DFT results

Calculations on hexagonal Ti₂ZnB₂ (P-6m2, No. 187) with PBE yield a shear modulus μ of 44 GPa and an E of 121 GPa.
Calculations on tetragonal BaZnF₄ (I4/mcm, No. 140) with PBE yield a total magnetic moment per atom of 0.00 μB/atom.
Calculations on Li4SbS2Br3 (P21/m) (compare: mixture) with RPBE against the same mixture yield a RPBE formation energy with respect to the mixture of competing phases of 5 meV/atom.
Calculations on hexagonal ordered Sn₀.₅Ge₀.₅Se₀.₅S₀.₅ (P6₃mc, No. 186) with r²SCAN+rVV10 yield a volume of 25.5 Å^3/atom.
Calculations on hexagonal ordered Sr₀.₅Ca₀.₅CuP (P6₃/mmc, No. 194) with HSE06 yield a formation enthalpy of -0.92 eV/atom.
With HSE06, we obtain for monoclinic Ba₂PbWO₆ (C2/m, No. 12) a computed band-gap energy of 3.00 eV.
With a test of r²SCAN+rVV10's magnetic order (no splitting calculated), we obtain for monoclinic Ru₂ClF₅ (C2, No. 5) a HSE06 mean altermagnetic band splitting of 0.000 eV.
With r²SCAN, we obtain for orthorhombic Ca₂MgP₂ (Ibam, No. 72) a formation enthalpy of -1.20 eV/atom.
With r²SCAN, we obtain for trigonal LiTlSe₂ (P-3m1, No. 164) a volume of 22.9 Å^3/atom.
With PBE, we obtain for rhombohedral Cu₄Mn₃O₈ (R-3m, No. 166) a computed Eg^dir of 0.35 eV.
Calculations on trigonal LiCoPdF₆ (P-31c, No. 163) with r²SCAN yield a largest atomic magnetic moment of 1.39 μB, a saturation magnetization of 0.00 T and an energy advantage of parallel spin alignment over the best alternative arrangement of -135.5 meV per magnetic atom.
With r²SCAN+U, we obtain for NiMnF4 (Pmc21) a formation enthalpy of -2.57 eV/atom.